Calculated properties

Within r²SCAN+U, monoclinic NpCaNa₂Br₈ (P2/m) is found to have an energy above hull of 28 meV/atom and a density of 3.98 g/cm³.
triclinic C₁₆H₁₀BrNO₂ (P1̄) was studied in r²SCAN+rVV10, where its elastic constant (C44) equals 2.9 GPa, its elastic constant (C55) equals 4.3 GPa, its elastic constant (C66) equals 8.4 GPa, its elastic constant (C14) equals -2.1 GPa, its elastic constant (C15) equals -2.3 GPa and its elastic constant (C16) equals 3.0 GPa.
Sc4Ni2Ir (R-3m) was studied in r2SCAN, where its states at Fermi level with spin-orbit coupling equals 0.43 per eV per atom and its cohesive energy with spin-orbit coupling equals 5.10 eV/atom.
monoclinic C₇H₁₃NO₂S₂ (P2₁) was studied in r²SCAN+rVV10, where its electrons per atom (filled shells, C 2p) equals 2.8, its band centre from the valence band top (filled shells, C 2p) equals -5.53 eV, its electrons per atom (filled shells, H 1s) equals 0.7, its band centre from the valence band top (filled shells, H 1s) equals -5.67 eV, its electrons per atom (filled shells, O 2p) equals 4.7 and its band centre from the valence band top (filled shells, O 2p) equals -4.25 eV.
Within r2SCAN, orthorhombic Zn₂AgBa (Pmmn) is found to have a states at the Fermi level per eV per atom of its element (Ba 5d) of 0.98, a states at the Fermi level per eV per atom of its element (Ag 4d) of 0.041 and a states at the Fermi level per eV per atom of its element (Zn 3d) of 0.007.
MnVAsO6 (P-31c) was studied in r²SCAN+U, where its mean spins with what they induce (Mn) equals 5 μB.
Within r2SCAN, tetragonal FeCuO (P4/nmm) is found to have an interband ε2 (3 eV) of 8.8 and an interband ε2 (5 eV) of 5.4.
Within HSE06, orthorhombic K₃LaB₂O₆ (Pnnm) is found to have a theoretical band gap of 4.69 eV.
monoclinic ScFeF₅ (P2₁/c) was studied in r²SCAN+U shifted to the HSE06 gap, where its refractive index at 589 nm (nearly perpendicular to the ab plane) equals 1.49, its refractive index at 589 nm (along b) equals 1.51 and its refractive index at 589 nm (at 5° from a) equals 1.51.
Within r²SCAN+rVV10, monoclinic La₆Ge₂AsSe₃ (C2/m) is found to have a mean Bader basin volume (La) of 23.6 Å³, a mean Bader basin volume (Ge) of 36.2 Å³, a mean Bader basin volume (As) of 35.3 Å³ and a mean Bader basin volume (Se) of 34.7 Å³.
Zn2FeCr3O8 (R-3m) was studied in r²SCAN+U, where its net moment equals 0.00 μB/atom.
Within r2SCAN, orthorhombic Cu₂PdZr (Cmcm) is found to have an interband ε2 (0.5 eV) of 36, an interband ε2 (0.75 eV) of 22, an interband ε2 (1 eV) of 23, an interband ε2 (1.25 eV) of 24, an interband ε2 (1.5 eV) of 26 and an interband ε2 (2 eV) of 25.
tetragonal Cr₈Mo (I4/mmm) was studied in HSE06, where its theoretical band gap equals 0.00 eV.
Within r²SCAN+rVV10, monoclinic C₅H₄NO₃PSn (P2₁/c) is found to have an electron mass (at 6° from a) of 4.5 m_e, an electron mass (along b) of 8.8 m_e and an electron mass (at 6° from the normal to the ab plane) of 9.6 m_e.
monoclinic CsAs₃O₈ (C2/c) was studied in r2SCAN, where its elastic constant (C11) equals 85.0 GPa, its elastic constant (C12) equals 61.0 GPa, its elastic constant (C13) equals 53.3 GPa, its elastic constant (C22) equals 112 GPa, its elastic constant (C23) equals 47.6 GPa and its elastic constant (C33) equals 98.0 GPa.
hexagonal K₂CaSi₂O₈C (P6₃22) was studied in r2SCAN, where its mean Bader charge (K) equals 0.87 e, its mean Bader charge (Ca) equals 1.64 e, its mean Bader charge (Si) equals 3.33 e, its mean Bader charge (C) equals 2.35 e and its mean Bader charge (O) equals -1.55 e.